{"compound": "bare Co(0001)", "system": "reaction Ru(tmm)(CO)3 → C7H5O3Ru* + H* (by C-H scission; Ru(tmm)(CO)3 = tricarbonyl(trimethylenemethane)ruthenium) at a full inhibitor layer of 3-hexyne (bound by hexyne → C6H9* + ½ H2; 3.4 per nm²), less one molecule per cell,, 1.47 nm² cell", "method": "r²SCAN+rVV10", "remark": "an unconfirmed saddle; the reference layer relaxed to a lower form", "Bader charge of the reacting Co atom at the transition state [e]": 0.06, "Bader charge of the reacting C atom at the transition state [e]": -0.43, "Bader charge of the reacting H atom at the transition state [e]": -0.09}